DFT results

Formula; Space group; System; Theory; Remark; Result
MgZnSe2; Pmn21; aluminum on the zinc site (Al_Zn), doped with 12.5% aluminum; TASK; -; "calculated widest gap near the Fermi level 3.590 eV; calculated gap between filled and empty levels 0.000 eV"
Ti6CoSe2 (10-10) surface; P-62m; thickness t = 5.9 Å; DFT (PBEsol); -; surface energy 1.57 J/m²
Sr8BiSb5; I-4; -; LAK; -; density of states within about 0.4 eV of the Fermi level 0.716 states/eV per atom
Sr2Rh3Sn; R-3m; neutral Rh vacancy, 24-atom cell, from the pure elements; DFT (PBEsol); -; defect formation energy 1.06 eV
Mg3SnSe4 (100) surface; I-42m; thickness t = 9.2 Å; DFT (r2SCAN); -; "mean distance to the nearest neighbour 2.524 Å; distance between the film's outermost nuclei 8.849 Å; shortest distance between two atoms 2.387 Å"
MgZnAl4O8; R3m; nitrogen on the oxygen site (N_O) (next to 2 Al, 1 Mg and 1 Zn), 1 out of 16; LC-ωPBE; -; "calculated gap between filled and empty levels 8.027 eV; net spin moment of the cell 1 μB; largest spin moment on one atom 0.507 μB"
Pd4CuSn (010) surface; C2/m; thickness t = 8.6 Å; DFT (r2SCAN); -; density of states within about 0.2 eV of the Fermi level 0.409 states/eV per atom
Ba2SnTeS6; Pmn21; -; mBEEF; -; "hole mass (harmonic mean over directions) 0.910 m_e; median energy of the optical transitions 4.473 eV"
SrAuIn; Pnma; (100) surface, 11.5 Å film; HSE12s; -; density of states within about 0.2 eV of the Fermi level 0.563 states/eV per atom
W3Se3S2Te; Cm; -; PET-OMat-S+D3(BJ) (machine-learned potential); -; volume 20.0 Å³ per atom
Pd8AuSn2 (001) surface; Immm; thickness t = 12.0 Å; DFT (r2SCAN); -; surface energy 1.49 J/m²
In3AlN2P2; Amm2; -; DFT (r2SCAN); -; "lattice constant a 3.697 Å; lattice constant b 7.654 Å; lattice constant c 10.60 Å"
delta-WN; P-6m2; Zr substituting for W, 1 in 18; HSE12s; doubtful: the cell isn't fully relaxed; density of states within about 0.4 eV of the Fermi level 0.408 states/eV per atom
Hf2TaRu; P4/mmm; (110) surface, 6.8 Å film; hybrid DFT (HSE06); doubtful: it includes the strain energy of another functional's geometry; surface energy 2.25 J/m²
Cs3GeF7; P4/mbm; antimony on the germanium site (Sb_Ge), 1 out of 4; DFT (PBEsol); -; "calculated widest gap near the Fermi level 2.507 eV; calculated gap between filled and empty levels 0.379 eV"
Nb4AlSiC2; P-6m2; indium on the silicon site (In_Si), 1 out of 4; hybrid DFT (HSE06); -; density of states within about 0.4 eV of the Fermi level 0.313 states/eV per atom
Cs2BrClF12; R-3; -; DFT (LDA); doubtful; mean electron mass 3.62 electron masses
BaSrPt2Ga2 (11-20) surface; P-3m1; thickness t = 6.5 Å; DFT (PBEsol); -; density of states within about 0.2 eV of the Fermi level 0.542 states/eV per atom
Ag2SnGeSi2P6; P1; -; hybrid DFT (HSE06); -; energy of mixing from AgGeSiP3 and AgSnSiP3 in the Cm structure 3.302 meV/atom
LaAlGe; P63/mmc; zirconium on the lanthanum site (Zr_La) (site 1 of 2), 1 out of 12; DFT (PBEsol); -; density of states within about 0.4 eV of the Fermi level 0.396 states/eV per atom
1T-PdSe2 (11-20) surface; P-3m1; thickness t = 7.5 Å; DFT (LDA); -; density of states within about 0.2 eV of the Fermi level 0.456 states/eV per atom
Ga3NAs2; C2221; lead on the gallium site (Pb_Ga) (next to 2 N), 1 out of 12; PBEsol+D3(BJ); doubtful: it includes the strain energy of another functional's geometry; substitution energy 1.96 eV
Ge5Si3; Pm; manganese on the silicon site (Mn_Si) (site 2 of 3), 1 out of 24; r²SCAN+rVV10; doubtful: the moment doesn't fit the electron count, so bands are partly filled on this k-mesh; "net spin moment of the cell 3.5 μB; largest spin moment on one atom 3.795 μB"
BaMn2Bi2 (100) surface; I4/mmm; thickness t = 9.1 Å; DFT (PBEsol); not the ground state; work function 3.78 eV